Simulation summary

r2SCAN run on Ba2PbTe3 (space group P-3m1), -1% biaxial strain in the (0001) plane finished: m_h* (harmonic average over directions) = 0.570 m0, total energy per atom referenced to zero strain = 1.346 meV/atom, half-trace of the in-plane stress tensor (compression negative) = -0.486 GPa
HSE06+D3 run on C22H18B2 (space group P21/c, no. 14), external pressure of 8 GPa (remark: doubtful) finished: m_h* (harmonic average over directions) = 1.915 m0
r²SCAN+D3(BJ) run on BiSc5Se6Te3 (space group P3m1, no. 156) finished: m_h* (harmonic average over directions) = 0.377 m0
LAK run on Na2ScBiSe2S2 (space group P2/m, no. 10) finished: m_h* (harmonic average over directions) = 0.458 m0, median energy of optical excitations = 4.908 eV
PBEsol run on Cu2HgTiS4 (space group I-42m, no. 121), ε_[100] = +0.75%, uniaxial (remark: doubtful) finished: m_h* (harmonic average over directions) = 0.832 m0
PBEsol run on K3TeF (space group Pm-3m, no. 221) finished: m_h* (harmonic average over directions) = 0.653 m0, Voigt–Reuss–Hill shear modulus = 15.17 GPa, polycrystalline Young's modulus (Hill) = 37.23 GPa, single-crystal elastic constant C11 = 46.13 GPa, single-crystal elastic constant C12 = 11.01 GPa
GLLB-SC run on ScGeBiTe4, sheet, +3% biaxial strain in its plane finished: m_h* (harmonic average over directions) = 0.708 m0
r2SCAN run on HgMg2S2Se (space group R3m) finished: m_h* (harmonic average over directions) = 0.358 m0
rSCAN run on LiCa2AgCl6 (space group R3, no. 146), -1% biaxial strain parallel to (0001) (remark: doubtful) finished: m_h* (harmonic average over directions) = 3.894 m0
SCAN run on Sc5GaN6 (space group C2/m) finished: m_h* (harmonic average over directions) = 0.408 m0
WC run on Li3GaN2 (space group Ia-3) finished: m_h* (harmonic average over directions) = 0.681 m0
PBEsol run on GdCuSTe (space group R-3m, no. 166), ε_[0001] = +1%, uniaxial finished: m_h* (harmonic average over directions) = 0.517 m0, maximum local spin moment = 6.749 Bohr magnetons, total energy per atom referenced to zero strain = 0.377 meV/atom, uniaxial stress σ (positive in tension) = 0.617 GPa